First-principles data

Crystal; Space group; Case; observed; Functional; Result
TiTeF8; Pca21; -; -; r²SCAN+rVV10; magnetic moment 0.00 μB/atom
Mn3Zn2Ge5; Amm2; -; -; r²SCAN; volume 17.9 Å³/atom
NbWO4; P-1; -; -; r²SCAN; "density 8.25 g/cm³; cohesive energy 6.71 eV/atom; states at Fermi level 0.372 per eV per atom"
TiWN3; R32; -; -; r²SCAN; calculated band gap 0.00 eV
NaAlH4; Imma; -; -; r²SCAN; "shear modulus 8 GPa; Young's modulus 20 GPa"
FeCo2B; Cmcm; -; -; r²SCAN; magnetic moment 1.41 μB/atom
Lu2ZnO4; Pnma; -; -; r²SCAN; volume 13.3 Å³/atom
claudetite (As2O3); -; -; band gap = 4.0 eV (monoclinic); HSE06+D3; calculated band gap 5.03 eV
NiCF6; P21; no spin; -; r²SCAN+rVV10; "density 3.60 g/cm³; cohesive energy 3.84 eV/atom; states at Fermi level 0.452 per eV per atom"
Er4MgCo; F-43m; -; -; r²SCAN; "shear modulus 20 GPa; Young's modulus 54 GPa"
Ti2MoFe6 (10-10) surface; P-62m; -; -; r²SCAN; surface energy 2.59 J/m2
CaMg3Nb5; I4mm; -; -; r²SCAN; magnetic moment 0.00 μB/atom
Hf2MoO7; P21/c; -; -; r²SCAN+rVV10; magnetic moment 0.00 μB/atom
Nb5MoSb2; P-4m2; -; -; r²SCAN; "energy given off on taking up H2 0.44 eV per molecule; mass that the first step takes up as H2 0.61 %"
ScCr2W2O3F9 (0001) surface; R32; -; -; r²SCAN+U; surface energy 0.91 J/m2
GaNbSbO5; P-3m1; -; -; r²SCAN+rVV10; formation energy -2.00 eV/atom
TeO; P21; -; TeO (amorphous): density = 5.68 g/cm³; r²SCAN+rVV10; "density 5.45 g/cm³; energy above competing phases 73 meV/atom; cohesive energy 3.44 eV/atom"
Co3Pd2Cu4H5; I4/mmm; double counting: fixed, bands: r2scan, kelvin: 600; -; r²SCAN+DMFT at 600 K with a fixed double counting; magnetic ions' share of the states at the poorer edge of the gap by DMFT, taken as 0 if there is no gap or a wide band sets it 0.00 %
Ti3Cu3Sb4; R-3m; -; -; r²SCAN+rVV10; "density 7.05 g/cm³; energy above competing phases 38 meV/atom; cohesive energy 4.16 eV/atom; states at Fermi level 0.47 per eV per atom"
Bi2ZnZrO6; P21/c; -; -; r²SCAN+rVV10; calculated band gap 3.17 eV
Gd3Y13O23; P1; -; -; HSE06; calculated least direct gap 1.72 eV
La2PdS5; Pnma; -; -; r²SCAN+rVV10; magnetic moment 0.00 μB/atom
Fe3Ta2Mo2O12; P1; start: HSE06; -; spin-polarised G₀W₀@HSE06 (with PBEsol+U's spin-orbit coupling added); "band gap by G0W0 from HSE06 with spin-orbit coupling 1.64 eV; splitting of the conduction edge between the spins by G0W0 from HSE06 with spin-orbit coupling 0.81 eV; margin from the conduction edge up to the lowest empty d level by G0W0 from HSE06 with spin-orbit coupling 0.00 eV"
Fe7Al4Ge6; Im-3m; -; -; r²SCAN; volume 13.4 Å³/atom